Calculated properties

## orthorhombic TiSi2 [Fddd, No. 70], unsupported 3.1-nm-thick nanosheet with (111) faces, made, with a the shortest axis and c the longest, 50 atomic layers, both faces Si-terminated and cut 0.28 Å above the next Si layer, 300 K, current along [1-10], by projection on atomic spheres
r2SCAN meta-GGA results
remark: partly reconstructed from the ideal cut
share of the ballistic conductance (layer 7 from the top, Si): 0.5 %
share of the ballistic conductance (layer 8 from the top, Si): 0.6 %
share of the ballistic conductance (layer 9 from the top, Si): 0.6 %
share of the ballistic conductance (layer 10 from the top, Ti): 4.6 %
share of the ballistic conductance (layer 11 from the top, Ti): 4.5 %
share of the ballistic conductance (layer 12 from the top, Si): 0.4 %

## Ga2O3 in the amorphous phase, Ga atom (bonded to 4 O; 3.96 Å from the defect) at an O vacancy holding two H (charge 0; as two H on metals; the missing O was bonded to 3 Ga; nearest metals Ga at 1.8 Å, Ga at 1.9 Å, Ga at 2.0 Å, Ga at 2.8 Å and Ga at 3.2 Å)
HSE06 on r2SCAN geometries results
remark: such values missed their lab check; a learned potential made the glass; the sign means little, as η is near 1
quadrupole coupling C_Q of ⁷¹Ga: -9.1 MHz

## aqueous oxidation of the Si-Si bond of SiF-Si at a corner of a ten-atom cage cut from silicon and capped with H, as on a (111) face (a cluster model of silicon) by peracetic acid with HF, 3 further explicit waters, etchant at 1 mol/L, its parts already together, multistep oxidation
PBE0-D3(BJ)/SMD//B3LYP-D4 results
remark: this method missed its lab check
Gibbs energy barrier at 25 °C (largest rise from the reactants or any minimum reached first): 76.9 kJ/mol
log10 of the Eyring rate per bond in s⁻¹ (25 °C, 1 mol/L of preassociated etchant): -0.7

## cubic InAl3P4 [P-43m, No. 215], Ga at the Al position, an ordered alloy
r2SCAN with HSE06 band edges results
only stable charge: 0.00 e

## Al_ads on free-standing monolayer puckered GeSe
r2SCAN+rVV10+SOC results
remark: the same atoms are lower as another defect; such values missed their lab check
transition level above valence band (+1/0): 0.86 eV
transition level below conduction band (+1/0): 0.71 eV
transition level relative to the vacuum level (+1/0): -4.11 eV
transition level above valence band (0/-1): 1.03 eV
transition level below conduction band (0/-1): 0.53 eV
transition level relative to the vacuum level (0/-1): -3.94 eV

## gas-phase reaction GeH3NH2 + NH3 → GeH2(NH2)2 + H2
transition-state theory with Eckart tunneling on PW6B95-D3(BJ)//ωB97X-D3(BJ) results
remark: the same calculation in ωB97M-V missed its lab check on rates
log10 of the rate constant in cm³ molecule⁻¹ s⁻¹ (100 °C, high-pressure limit): -38.5
log10 of the rate constant in cm³ molecule⁻¹ s⁻¹ (200 °C, high-pressure limit): -33.3
log10 of the rate constant in cm³ molecule⁻¹ s⁻¹ (300 °C, high-pressure limit): -29.9
log10 of the rate constant in cm³ molecule⁻¹ s⁻¹ (400 °C, high-pressure limit): -27.4

## interstitial O near the interface of amorphous Al2O3 on amorphous SiO2, 5.5 Å into the amorphous SiO2 from interface 1, bonded to 2 Si at charge +1, bonded to 2 Si at charge -2
r2SCAN meta-GGA results
remark: one site in one model; includes a wider rearrangement of the stack; the defect moves or rebonds away from this site; not converged with the cell's size; its depth differs with its charge; the same calculation in HSE06 missed its lab check
transition level above valence band of amorphous Al2O3 (0/-2): 0.70 eV

## I transfer to the surface (TaI5* → TaI4* + I*) on the Si-terminated TaSi2(10-12) slab with a preadsorbed Cl layer of 7.9 atoms nm⁻², 1.53 nm² cell
harmonic transition-state theory on RPBE//rev-vdW-DF2 results
remark: the surface itself rearranges; counts from the reactant's rearranged layer; the top may be too high, as its layer is in a higher form than the reactant's; may include a further rebuilding of the surface; any barrier to entering the layer is left out; only an estimate, as no saddle converged; may be too fast, as any rise to the separated fragments isn't counted
log10 of the reaction probability per collision from the gas (300 °C, if the layer doesn't block it): -18.1

## NH2/H-terminated Si(100)-(2×1) (one of each per dimer, all NH2 on the same side of the dimer row), band of the Si-N stretch of NH2 bonded to Hf and Si (one mode per cell) at the reacting site after the step N-H* + HfCl4 → N-HfCl3* + HCl, 1.2 nm² cell
GGA-PBEsol results
remark: not checked against measurements; the product may have lower forms
infrared intensity (per cell, field normal to the surface): 11 km/mol

## baddeleyite (ZrO2), complex of Sr at the Zr position and H in an interstitial position, in its lowest form at each charge
DD-r2SCAN results
remark: the pair may not be bound; not checked against measurements
transition level above valence band (-1/-3): 4.74 eV
pressure coefficient of the transition level's height above the valence band (-1/-3): 2 meV/GPa
pressure coefficient of the transition level's depth below the conduction band (-1/-3): 0 meV/GPa

## gaseous SiH(CF3), name: hydrido(trifluoromethyl)silicon
G0W0@ωB97X-D3(BJ)//ωB97X-D3(BJ) results
remark: not checked against measurements
binding energy of occupied level 9 (counted from the highest, with levels of like energy grouped): 23.3 eV
binding energy of occupied level 10 (counted from the highest, with levels of like energy grouped): 37.8 eV
binding energy of occupied level 11 (counted from the highest, with levels of like energy grouped): 40.2 eV

## α-cristobalite SiO2(101) with 4.9 single silanols per nm², reaction O-Sb(NMe2)2* + H → O-Sb(NMe2)(NMeCH2)* + H2 (hydrogen abstraction by a radical; following O-H* + Sb(NMe2)3 → O-Sb(NMe2)2* + HNMe2; the grafted Sb is bonded to one O of the surface), 1.63 nm² cell
RPBE//r2SCAN+rVV10 results
remark: not checked against measurements
activation barrier (from the adsorbed state): -0.03 eV
transition-state energy (relative to the separated reactants): 0.03 eV
reverse barrier (largest rise from a minimum to a saddle): 0.77 eV
overall barrier (largest rise from any state to a later one, desorption included): 0.06 eV

## gas-phase abstraction reaction (EtCp)Rh(CO)2 + CH3 → Rh(cyclo[C(CH2CH2)CHCHCHCH])(CO)2 + CH4
PBE0-D3(BJ)//ωB97X-D3(BJ) results
remark: the same calculation in ωB97M-V missed its lab check on transition metals' reaction enthalpies
reaction enthalpy at 298 K: -17.3 kJ/mol

## amorphous multicomponent oxide with In, Ga and Zn cations in a mole ratio of 1:3:2, Ga atom (bonded to 3 O and 1 H; to 4 O without the defect; 1.74 Å from the defect) at an O vacancy holding one H (charge +1; as H on metal; the missing O was bonded to 3 Ga; nearest metals Ga at 1.8 Å, Ga at 1.8 Å, Ga at 3.3 Å, Ga at 3.4 Å and Ga at 3.4 Å)
LAK on r2SCAN geometries results
remark: such values missed their lab check; a learned potential made the glass
quadrupole coupling C_Q of ⁷¹Ga: 24.2 MHz

## glassy HfOF2, reaction Hf* + 4 F* + 2 pyridine(g) → Hf vacancy + HfF4(py)2(g) (py = pyridine) at a top Hf atom (originally bonded to 6 F), 1.39 nm² cell
ωB97M-V//r2SCAN+rVV10 results
remark: not checked against measurements; one site of one small amorphous model
overall reaction energy per atom removed: 0.77 eV

## (Zn, Sn)-codoped AlN in the rocksalt structure (4.17% and 4.17% of cation sites, respectively), stress-free, one quasi-random Al44Zn2Sn2N48 cell
DFT-LDA results
remark: not checked against measurements
lattice constant a: 4.052 Å